{"compound": "ordered Zr0.5Ti0.5Ag4", "space_group": "#12", "method": "GGA-PBEsol", "remark": "doubtful: it relaxed to a cell whose proportions differ from the given one's by over 8%", "DOS near EF (about ±0.4 eV) [states/eV per atom]": 0.492, "G_VRH [GPa]": 39.23, "Young's modulus (Voigt–Reuss–Hill average) [GPa]": 106.4, "Γ-point frequency of the computational cell's topmost phonon branch [1/cm]": 237.2, "ZrAg4–TiAg4 mixing energy (Immm endmembers as reference) [meV atom⁻¹]": 1.266, "Poisson's ratio from the Hill-averaged bulk and shear moduli": 0.356}
{"compound": "CsCu4Se3", "space_group": "#123", "method": "SOGGA", "DOS near EF (about ±0.4 eV) [states/eV per atom]": 0.477}